Computed values

According to RPBE//rev-vdW-DF2, the elementary step SiH2Cl2* → SiHCl2* + H* on the Ni/Si-terminated NiSi(111) surface precovered by 1.3 iPr-amd nm⁻² (1.54 nm² cell, iPr-amd: N,N'-diisopropylacetamidinate) (remark: the saddle is mainly another motion than the bond's breaking; the reactant is unbound in this method, so this means little) has an ETS − EIS, with the adsorbed reactant as initial state of 0.52 eV.
At the ωB97M-V/SMD//B3LYP-D4 level, HF2⁻-induced splitting of Ga(OH)2(H2O)-OGa(OH)2(H2O) (Ga2O3 model cluster) at its Ga–O bond under aqueous conditions (extra explicit waters: 3, etchant: 1 M, path: new group binds to the metal first) (remark: this method missed its lab check; includes the metal's uptake of water; the metal may hold too few waters; forms with a further bridge, which can be much lower, were left out) shows a Gibbs free energy of the reactant complex relative to the separated reactants at 25 °C of -3.9 kJ mol⁻¹, an activation free energy from the separated reactants to the first transition state (Ga–F bond formation) at 25 °C of 4.5 kJ mol⁻¹ and a free energy of intermediate 1 (bond not yet cleaved, new ligand other than water bound to the metal) at 25 °C with respect to the separated reactants of -21.1 kJ mol⁻¹.
At the PBEsol ΔSCF on r2SCAN+rVV10 geometries level, a surface Ir atom (bonded to 9 Ir, and to Cl of the adsorbate; 1.2 Å below the adsorbate-free surface's top heavy atom) beside intact adsorbed SiCl2 on (2×2)-O_fcc/Ir(111) at θ_O = 0.25 (coverage = 0.98/nm2) (remark: its lab check passed, but had no case like this; a bond of the surface opens) shows a BE(Ir 4f7/2) relative to the Fermi edge with single-line experimental calibration of 60.45 eV and a XPS chemical shift of Ir 4f7/2 from the substrate component of -0.36 eV.
At the HSE06 hybrid DFT level, a missing Si atom close to the Al2O3/Si(001) heterointerface (0.2 Å into the Si from interface 1, the upper (001) face of Si against Al2O3, at a site bonded to 2 O + 2 Si, Fermi level at the VBM of Si, against Si) (remark: one site in one model; includes a wider rearrangement of the stack; its rebonding leaves an atom further out short of a bond; not checked against measurements) shows an E_form(q = 0) of 0.97 eV.